Calculations on CsRbOs4O12 (space group I-4m2) (-3% biaxial strain in the (001) plane) with PBEsol yield a near-Fermi-level density of states (DOS, window half-width ≈ 0.4 eV) of 0.496 states/eV per atom and a mean in-plane normal stress in the tension-positive convention of -7.448 GPa.

Calculations on titanium vanadium oxide (TiV3O8) (space group No. 8) (-3.6% (001) biaxial strain, out-of-plane dimension fixed) with LDA yield a net magnetization of 0.25 μB/atom.

With PBE, we obtain for ordered In0.75Ga0.25N (space group No. 6) (-2% biaxial strain parallel to (001)) a lattice constant a of 5.549 Å, a b-axis length of 3.416 Å, a length of lattice vector c of 6.168 Å, a calculated density of 6.680 g/cm^3, an average distance from each atom to its closest neighbor of 2.062 Å and a minimum first-shell distance around Ga of 1.952 Å.

Calculations on titanium molybdenum aluminum carbide (Ti2MoAlC2) (space group No. 186) (-2% biaxial strain parallel to (11-20)) with PBE yield a near-Fermi-level density of states (DOS, window half-width ≈ 0.4 eV) of 0.345 states/eV per atom, an energy relative to the unstrained structure of 13.01 meV per atom and a mean in-plane normal stress in the tension-positive convention of -8.534 GPa.

Calculations on ordered ZnS0.5Se0.5 (space group No. 115) (+1.5% biaxial strain parallel to (001)) with CHGNet 0.3.0+D3(BJ) (machine-learned potential) yield a minimum optical phonon frequency ω_min at the Γ point (imaginary modes negative) of 90.04 1/cm.

Calculations on PbTi2SnO6 (space group P4mm) (+1.5% biaxial strain in the (110) plane, other dimensions held) with r2SCAN (remark: doubtful) yield an electron effective mass m* of 1.09 m0.

Calculations on CuGaS2 (space group R-3m) with PBEsol yield a minimum optical phonon frequency ω_min at the Γ point (imaginary modes negative) of 106.8 1/cm.

With r2SCAN, we obtain for cadmium mercury telluride (Cd2HgTe3) (space group No. 119) (-0.8% biaxial strain parallel to (001)) a calculated band-gap energy of 0.54 eV.

Calculations on ordered Sn0.5Ge0.5 (space group No. 216) with MACE-MPA-0 (machine-learned potential) yield a V/N of 28.5 Å3/atom.

Calculations on ordered InP0.5Sb0.5 (space group No. 115) with PBEsol yield a second-order elastic constant C44 of 30.99 GPa, an isotropic Poisson ratio (VRH) of 0.297, an empirically estimated Vickers hardness of 3.707 GPa, a longitudinal wave speed cL in a polycrystal of 3.996 km s⁻¹, a shear sound speed (polycrystalline) of 2.146 km s⁻¹ and a Debye temperature from elastic constants of 230.2 K.

Calculations on TiNiSi (space group F-43m) (+0.8% uniaxial strain along [111]) with mBJ yield a calculated minimum direct band gap of 1.216 eV.

With GLLB-SC, we obtain for InGa3Se4 (space group Cm) (+1.6% biaxial strain in the (100) plane, other dimensions held) a reciprocal of the direction-averaged inverse hole effective mass of 0.275 m0.